Computed values

rigid-ion Morse (force field) gives wurtzite ZnO (space group P6<sub>3</sub>mc, no. 186) (-2.25% biaxial strain parallel to (0001), zero out-of-plane strain) an energy relative to the unstrained cell of 13.85 meV/atom and a mean in-plane stress, positive in tension of -8.956 GPa.

optB88-vdW predicts that MgGeN2 (space group R3m) (+0.75% biaxial strain in the (0001) plane) has an energy relative to the unstrained cell of 1.368 meV/atom and a mean in-plane stress, positive in tension of 2.124 GPa.

DFT (r2SCAN) gives InTe (space group Fm-3m, no. 225) (-2% equibiaxial strain in (111)) (remark: doubtful) an energy relative to the unstrained cell of 5.102 meV/atom.

PET-OMAD-S (machine-learned potential) gives zinc-blende GaSb (space group F-43m) (+1.5% biaxial strain in the (110) plane, other dimensions held) an energy relative to the unstrained cell of 4.427 meV/atom and a mean in-plane stress, positive in tension of 1.609 GPa.

PET-OMAD-S (machine-learned potential) predicts that 3C-SiC (space group F-43m, no. 216) (ε_[001] = -1%, uniaxial) has an energy relative to the unstrained cell of 0.934 meV/atom and a uniaxial stress, positive in tension of -2.901 GPa.

Stillinger-Weber (force field) predicts that zinc-blende ZnSe (space group F-43m) (-2.4% uniaxial strain along [001]) has an energy relative to the unstrained cell of 2.492 meV/atom and a uniaxial stress, positive in tension of -1.446 GPa.

DFT (PBE) predicts that c-BN (ε_[001] = +3.6%, uniaxial) has an energy relative to the unstrained cell of 16.82 meV/atom and a uniaxial stress, positive in tension of 25.87 GPa.

SevenNet-0 (machine-learned potential) predicts that wurtzite BP (space group P6<sub>3</sub>mc, no. 186) (-3.6% equibiaxial strain in (11-20)) has an energy relative to the unstrained cell of 25.87 meV/atom and a mean in-plane stress, positive in tension of -9.924 GPa.

GFN1-xTB (tight binding) gives zinc-blende BeSe (space group F-43m, no. 216) (ε_[110] = -2.4%, uniaxial) an energy relative to the unstrained cell of 5.500 meV/atom and a uniaxial stress, positive in tension of -4.407 GPa.

DFT (PBEsol) predicts that zinc-blende CdTe (+1% equibiaxial strain in (001)) has an energy relative to the unstrained cell of 0.701 meV/atom and a mean in-plane stress, positive in tension of 0.394 GPa.

PET-OMat-S (machine-learned potential) predicts that B2 TiRu (space group Pm-3m, no. 221) (+3% biaxial strain parallel to (110), zero out-of-plane strain) has an energy relative to the unstrained cell of 36.45 meV/atom and a mean in-plane stress, positive in tension of 12.44 GPa.

DFT (PBEsol) predicts that antifluorite Li<sub>2</sub>S (space group Fm-3m, no. 225) (+3% biaxial strain parallel to (110), zero out-of-plane strain) has an energy relative to the unstrained cell of 7.947 meV/atom and a mean in-plane stress, positive in tension of 2.811 GPa.